Calculated properties

We ran HSE06-D3(BJ)//r2SCAN+rVV10 on H2O adsorbed on a full inhibitor layer of ethanol (bound by EtOH + OH* → C2H5O* + H2O; 5.7 per nm²) on wurtzite-type CoO(0001) surface with a bridging OH coverage of 5.7 nm⁻² (model of the native oxide of Co) (surface cell area 1.40 nm²) (remark: r2SCAN+rVV10 missed its lab check on layers' densities and losses; includes a rearrangement of the surface; the reference surface relaxed to a lower form) and found that its energy change on adsorption of the intact molecule (negative if bound) is -0.78 eV.

When the reaction RuO4 → RuO3* + O* at a full inhibitor layer of butyltrihydroxysilane (bound by Si(nBu)(OH)3 → SiC4H11O3* + ½ H2; 5.1 per nm²), less one molecule per cell, on clean (0001) facet of Ru (surface cell area 1.57 nm²) is calculated with optB88-vdW//r2SCAN+rVV10 (remark: not checked against measurements; from a constrained structure, not a true saddle; the reference layer relaxed to a lower form; the top may be a constrained point on the way into the layer), the ETS − E(separated reactants) is -0.29 eV and the transition-state energy difference between the inhibited and uninhibited surfaces (inhibited − uninhibited, each at its best site) is 4.27 eV.

When the reaction MoOCl4 → MoOCl3* + Cl* on aminated m-HfO₂(001) with 3.8 bridging NH₂/nm² and 3.8 bridging OH/nm² (surface cell area 1.06 nm²) is calculated with r2SCAN+rVV10 (remark: the slab has a lower form), the d(Mo–O) of the new bond in the product is 1.91 Å and the d(Cl–Hf) of the new bond in the product is 2.61 Å.

When the reaction O-[C3H9Si]* + Ru(EtCp)2 → O-Ru(EtCp)* + [C3H9Si]EtCp (Ru(EtCp)2 = bis(ethylcyclopentadienyl)ruthenium) at a full inhibitor layer of (dimethylamino)trimethylsilane (bound by SiMe3(NMe2) + H* → SiC3H9* + C2H7N; 3.3 per nm²), less one molecule per cell, on Si₀.₅Ge₀.₅(100) whose mixed Si-Ge dimers bear OH on Si and H on Ge, on alternating sides of the row (1.22 nm² supercell, gas pressure 10 Pa) is calculated with transition-state theory on optB88-vdW//r2SCAN+rVV10 (remark: not checked against measurements; from a constrained structure, not a true saddle; one random arrangement of the alloy; with estimated vibrations), the log10 k_fwd (k_fwd in s⁻¹, adsorbed reactant) at 250 °C is -38.0.

We ran optB88-vdW//r2SCAN+rVV10 on trihydrido(trimethylamine)aluminium adsorbed on bare TiN(100) (1.16 nm² cell) (remark: not checked against measurements; its electronic state is in doubt) and found that its energy change on adsorption of the intact molecule (negative if bound) is -1.94 eV.

When the reaction O-H* + Hf(MeCp)2Me(OMe) → O-Hf(MeCp)2Me* + MeOH (Hf(MeCp)2Me(OMe) = methoxo(methyl)bis(methylcyclopentadienyl)hafnium) on (101) surface of α-cristobalite SiO₂ with 4.9 single Si-OH groups per nm² (surface cell area 1.63 nm²) is calculated with ωB97M-V//r2SCAN+rVV10 (remark: r2SCAN+rVV10 missed its lab check on barriers), the surface reaction barrier starting from the adsorbed state is 0.38 eV and the ETS − E(separated reactants) is -0.81 eV.

We ran transition-state theory on HSE06-D3(BJ)//r2SCAN+rVV10 on tricarbonyl(trimethylenemethane)ruthenium adsorbed on bare amorphous Al2O3 (1.11 nm² cell) (remark: not checked against measurements; one patch of a glass that a learned potential made; the adsorbed molecule has a nearly broken bond) and found that its Arrhenius Ea for molecular desorption at 250 °C is 1.34 eV, its log10 of the first-order rate constant for molecular desorption in s⁻¹ at 150 °C is 2.2, its log10 of the first-order rate constant for molecular desorption in s⁻¹ at 250 °C is 5.2, its log10 of the first-order rate constant for molecular desorption in s⁻¹ at 350 °C is 7.3 and its log10 of the first-order rate constant for molecular desorption in s⁻¹ at 450 °C is 8.8.

We ran RPBE//r2SCAN+rVV10 on bis(ethylcyclopentadienyl)ruthenium adsorbed on θ-TaN(0001) terminated by a full layer of NH at the next N sites (surface cell area 0.89 nm²) (remark: not checked against measurements; a structure isn't fully relaxed; crowded by its periodic images; its electronic state is in doubt) and found that its energy change on adsorption of the intact molecule (negative if bound) is 0.49 eV.

When the reaction [C6H5O]* + Ru(tmm)(CO)3 → [C6H5O]Ru(tmm)(CO)2* + CO (Ru(tmm)(CO)3 = tricarbonyl(trimethylenemethane)ruthenium) at a full inhibitor layer of phenol (bound by phenol → C6H5O* + H*; 1.7 per nm²), less one molecule per cell, on amorphous Si3N4 with 4.3 NH2 and 4.3 NH per nm² (1.16 nm² cell) is calculated with optB88-vdW//r2SCAN+rVV10 (remark: not checked against measurements; its edge-sharing tetrahedra may be unusually reactive; one patch of a glass that a learned potential made; the slab has a lower form), the ΔEr for forming the adsorbed products from the non-interacting reactants is 0.72 eV and the energy of the separated products relative to the separated reactants is 1.07 eV.

We ran r2SCAN+rVV10 on the reaction [C4H11O3Si]H* + Ru(EtCp)2 → [C4H11O3Si]Ru(EtCp)* + EtCpH (Ru(EtCp)2 = bis(ethylcyclopentadienyl)ruthenium) at a full inhibitor layer of butyltrihydroxysilane (bound by Si(nBu)(OH)3 → SiC4H11O3* + ½ H2; 5.4 per nm²) on clean (111) facet of Cu (surface cell area 1.48 nm²) (remark: not checked against measurements; from a constrained structure, not a true saddle; the reference layer relaxed to a lower form) and found that its ETS − E(separated reactants) is 6.60 eV and its surface reaction barrier starting from the adsorbed state is 7.14 eV.

When the reaction Si-H* + Mo(NtBu)2(NMe2)2 → Si-(Mo(NtBu)2(NMe2)2·H)* (Mo(NtBu)2(NMe2)2 = bis(tert-butylimido)bis(dimethylamido)molybdenum) on Si(100)-2×1:H, with a single H on every dimer atom (2.36 nm² supercell, gas pressure 10 Pa) is calculated with transition-state theory on optB88-vdW//r2SCAN+rVV10 (remark: r2SCAN+rVV10 missed its lab check on sticking probabilities; with estimated vibrations), the log10 k_fwd (k_fwd in s⁻¹, adsorbed reactant) at 250 °C is 2.1.

When the reaction C6H5S* + H2 → PhSH + H* at a full inhibitor layer of benzenethiol (bound by PhSH → C6H5S* + ½ H2; 2.0 per nm²) on clean (110) facet of W (1.48 nm² supercell, gas pressure 10 Pa) is calculated with transition-state theory on optB88-vdW//r2SCAN+rVV10 (remark: r2SCAN+rVV10 missed its lab check on layers' densities and losses; a lower path may exist; the products lie above the transition state), the activation energy for reaction out of the adsorbed state from the Arrhenius equation at 250 °C is 0.96 eV, the log10 k_fwd (k_fwd in s⁻¹, adsorbed reactant) at 250 °C is 0.8 and the base-10 logarithm of the reactive sticking coefficient, 250 °C is -28.8.

When the reaction [O]* + Mo(cht)(CO)3 → [O]Mo(cht)(CO)2* + CO (Mo(cht)(CO)3 = tricarbonyl(cycloheptatriene)molybdenum) at a full inhibitor layer of acetic acid (bound by AcOH → C2H3O* + O* + ½ H2; 3.9 per nm²) on bare Mo(110) (1.54 nm² cell) is calculated with rev-vdW-DF2//r2SCAN+rVV10 (remark: not checked against measurements; a spectator ligand has slipped on or left its metal), the ΔEr for forming the adsorbed products from the non-interacting reactants is 0.28 eV.

When the reaction O-H* + HfCl4 → O-HfCl3* + HCl at a full inhibitor layer of 3-hexyne (bound by hexyne + H* → C6H11*; 2.7 per nm²), less one molecule per cell, on W native oxide, modeled as a-WO₃ with 4.1 OH/nm² (1.46 nm² supercell, gas pressure 10 Pa) is calculated with transition-state theory on r2SCAN+rVV10 (remark: not checked against measurements; one patch of a glass that a learned potential made; with estimated vibrations), the log10 of the net rate per site in s⁻¹ at 150 °C, for this reaction in the absence of competing ones is 3.3, the log10 of the net rate per site in s⁻¹ at 250 °C, for this reaction in the absence of competing ones is 3.1 and the log10 of the net rate per site in s⁻¹ at 350 °C, for this reaction in the absence of competing ones is 2.8.

When the reaction Hf(NMe2)4 → Hf(NMe2)3* + NMe2* (Hf(NMe2)4 = tetrakis(dimethylamido)hafnium) at a full inhibitor layer of butylphosphonic acid (bound by BuPO3H2 → PC4H10O3* + ½ H2; 5.4 per nm²) on clean (0001) facet of Co (1.47 nm² supercell, gas pressure 10 Pa) is calculated with transition-state theory on r2SCAN+rVV10 (remark: not checked against measurements; a surface atom is drawn up, over an unknown barrier; from a constrained structure, not a true saddle; the final products' energy is unknown; the top may be a constrained point on the way into the layer; with estimated vibrations), the log10 of the net rate per site in s⁻¹ at 150 °C, for this reaction in the absence of competing ones is -58.8, the log10 of the net rate per site in s⁻¹ at 250 °C, for this reaction in the absence of competing ones is -48.6 and the log10 of the net rate per site in s⁻¹ at 350 °C, for this reaction in the absence of competing ones is -41.6.

When the reaction [C4H7O]* + Hf(NMe2)4 → NMe2* + [C4H7O]Hf(NMe2)3* (Hf(NMe2)4 = tetrakis(dimethylamido)hafnium) at a full inhibitor layer of butanal (bound by butanal → C4H7O* + ½ H2; 5.4 per nm²), less one molecule per cell, on bare Pt(111) (1.67 nm² cell) is calculated with rev-vdW-DF2//r2SCAN+rVV10 (remark: not checked against measurements; the reference layer relaxed to a lower form), the ΔEr for forming the adsorbed products from the non-interacting reactants is 0.80 eV.

When the reaction O-H* + Ru(dmbd)(CO)3 → O-Ru(CO)3(dmbd·H)* (Ru(dmbd)(CO)3 = tricarbonyl(2,3-dimethylbutadiene)ruthenium) on hydroxylated rutile SnO2(110), with 4.7 terminal OH and 4.7 bridging OH per nm² (1.29 nm² cell) is calculated with r2SCAN+rVV10 (remark: this method missed its lab check on barriers; other bonds change too; sensitive to the slab's thickness; the saddle may be that of another motion), the surface reaction barrier starting from the adsorbed state is 1.11 eV and the ETS − E(separated reactants) is 0.45 eV.

We ran r2SCAN+rVV10 on (dimethylamino)trimethylsilane adsorbed on clean (111) facet of Rh (surface cell area 0.99 nm²) (remark: r2SCAN+rVV10's magnetism here may be an artefact) and found that its d(N_ads–Rh_surf), shortest is 2.26 Å, its maximum Si-N bond strain in the molecule on adsorption is 5 % and its Bader charge of the adsorbate is 0.11 e.